DFT results

Within r2SCAN, the calcium cadmium tungsten oxide Ca2CdWO6 (#87) (under an applied pressure of 6 GPa) is found to have an a of 5.535 Å, a c-axis length of 8.085 Å, a calculated density of 6.335 g/cm^3, an average nearest-neighbour interatomic distance of 2.027 Å and a mean distance d_avg of the 12 nearest atoms from the Ca site of 2.828 Å.

ordered Hf0.75Zr0.25C (#221) was studied in r2SCAN, where its a equals 4.658 Å, its calculated density equals 11.09 g/cm^3 and its average nearest-neighbour interatomic distance equals 2.329 Å.

Within r2SCAN, the Rh-Ni compound Rh4Ni (#87) (under an applied pressure of 10 GPa) is found to have an a of 5.860 Å, a c-axis length of 3.698 Å, a calculated density of 12.30 g/cm^3, an average nearest-neighbour interatomic distance of 2.601 Å, a shortest Ni–X distance (X in the first shell) of 2.611 Å and a maximum first-shell Ni–neighbour separation r_max of 2.617 Å.

Within r2SCAN, the barium cobalt nickel phosphide BaCoNiP2 (#119) is found to have an a of 3.821 Å, a c-axis length of 12.40 Å, a calculated density of 5.816 g/cm^3 and an average nearest-neighbour interatomic distance of 2.450 Å.